Calculated properties

We ran PET-OMat-S+D3(BJ) (machine-learned potential) on MgCdSeTe (space group R3m) and found that its volume is 30.3 Å^3/atom.